Compound	Symmetry	System	Method	Remark	Surface formation energy [J m⁻²]
B2 CoAl	Pm-3m	(110) surface, 12.0 Å film	DFT (PBEsol)	-	2.41
alpha-Ga2O3	R-3c	(0001) surface, 9.0 Å film	WC	doubtful: it includes the strain energy of another functional's geometry	1.07
TiNbRu2	P4/mmm	(110) surface, 6.6 Å film	DFT-LDA	doubtful: it includes the strain energy of another functional's geometry	2.89
LaAu intermetallic	Pm-3m	(110) facet, 15.8 Å slab	RPBE	doubtful: it includes the strain energy of another functional's geometry	0.52